Calculations on Cu2CdGeSe2S2 (space group C2) with r²SCAN yield an E(VB) − E(VB−1) of 0.01 eV.
Calculations on K₃Dy₂YTe₆ (space group C2/m) with r2SCAN+rVV10 yield an E(VB) − E(VB−1) of 0.00 eV.
Calculations on Tl₂Ge₃Br₈ (space group C2/m) with r2SCAN+rVV10 yield an E(VB) − E(VB−1) of 0.46 eV.
Calculations on GeSe (germanium selenide) (space group R-3m) with r2SCAN+rVV10 yield an E(VB) − E(VB−1) of 2.42 eV.
Calculations on NaAgHfCl6 (space group P-31c) with r2SCAN+rVV10 yield an E(VB) − E(VB−1) of 0.00 eV.
With r2SCAN+rVV10, we obtain for MgTeO3·6H2O (space group R3) an E(VB) − E(VB−1) of 0.46 eV.
Calculations on RbTlS (space group P3m1) with r2SCAN+rVV10 yield an E(VB) − E(VB−1) of 0.59 eV.
With r2SCAN+rVV10, we obtain for Cs₃Na₂CeBr₉ (space group P-3m1) an E(VB) − E(VB−1) of 0.00 eV.
With r²SCAN, we obtain for NdClF2 (space group Cmcm) an E(VB) − E(VB−1) of 0.53 eV.
With r²SCAN, we obtain for RaMg₂H₆ (space group P4/mmm) an E(VB) − E(VB−1) of 0.41 eV.
Calculations on FrRb₄I₅ (space group R-3m) with r2SCAN+rVV10 yield an E(VB) − E(VB−1) of 0.00 eV.
With r²SCAN, we obtain for KTlCdF₄ (space group I4mm) an E(VB) − E(VB−1) of 0.76 eV.